Simulation summary

Q: What does r²SCAN give for Bi6VO12 in R-3?
A: The net magnetization is 0.00 μ_B/atom.

Q: What does strained cells' levels (r2SCAN, without spin-orbit coupling) give for Bi2Sb2Te3Se3 in R3m?
A: The hole deformation potential is 5.3 eV.

Task: estimate the Boltzmann equation in the hybrid HSE06 result for Ag2CdZn3Ga2S8 in P1.
Answer: ratio of coherences' conductivity κ_C to total lattice thermal conductivity at 300 K (Boltzmann equation, HSE06) 3.20 %, HSE06 anisotropy ratio (max/min) of the lattice thermal conductivity at 300 K 1.09, phonon thermal conductivity κ_ph at 300 K in the direction of poorest heat conduction, calculated with HSE06 3.72 W m⁻¹ K⁻¹, HSE06 average phonon linewidth-to-frequency ratio at 300 K 2.1 % and average lattice thermal conductivity at 300 K from the Boltzmann transport equation (HSE06) 3.90 W m⁻¹ K⁻¹

Task: estimate the linear response in r2SCAN result for rock-salt ZrC.
Answer: total EPC strength 0.19

Task: estimate the r2SCAN+rVV10 result for Sc2CaTe4 in P2/m.
Answer: aa component of the lattice thermal conductivity tensor at 300 K (BTE with r2SCAN force constants) 4.80 W m⁻¹ K⁻¹, κ_L along b at 300 K (r2SCAN, phonon BTE) 5.78 W m⁻¹ K⁻¹, lattice thermal conductivity along [001] at 300 K obtained by solving the BTE with r2SCAN force constants 3.17 W m⁻¹ K⁻¹, Λ_50 at 300 K (phonon BTE, r2SCAN) 26.3 nm, average LTC at 300 K excluding isotope scattering, from r2SCAN Boltzmann transport calculations 4.56 W m⁻¹ K⁻¹ and four-phonon scattering fraction for heat-carrying modes at 300 K from the Boltzmann transport equation with r2SCAN 6.7 %

Task: estimate the r²SCAN result for Sn3SbTe2 in Pnma.
Answer: density 6.54 g/cm^3, energy above the lowest-energy combination of other phases 34 meV atom⁻¹, cohesive energy per atom 2.96 eV/atom and Fermi-level density of states 0.35 per eV per atom

Task: estimate the r²SCAN result for TaZr3Ca3LiO12 in P2_1.
Answer: volume 12.5 Å3/atom

Q: What does r2SCANh, of the electrons alone, at long wavelengths give for alpha-LaB3O6?
A: The Δn is 0.097 and the refractive index is 1.750.
In the lab, it shows a refractive index of 1.769 (monoclinic, single crystal, at 589 nm, middle principal value).

Task: estimate the AMSET without the carriers' screening of phonons (r2SCAN's bands fitted to HSE06's, with spin-orbit coupling) result for Sr3Ge2P4 in P2_1/c.
Answer: polar optical phonon (POP) fraction of intrinsic hole scattering at 600 K 98 %, p-type power factor anisotropy at 600 K (AMSET, best-axis peak over worst-axis value at the same doping) 3.2, AMSET best-axis power factor S²σ at optimal hole doping at 600 K 6.0 μW/(cm K²), AMSET-predicted p-type electrical conductivity at a carrier density of 10¹⁹ cm⁻³ and T = 600 K 16 S/cm and μ_p from AMSET at 600 K and 10¹⁹ holes/cm³ 10 cm²/(V s)

Q: What does r²SCAN give for CoCuS4(001) in P2_1/c?
A: The work function is 5.11 eV.

Task: estimate the r²SCAN result for Hf2ZrN4 in Cmcm.
Answer: net magnetization 0.00 μ_B/atom

Task: estimate the Meep, on r2SCAN with the gap of HSE06 result for Rb2HgTe2O6 in R-3m.
Answer: metalens zone efficiency at 532 nm 21.1 %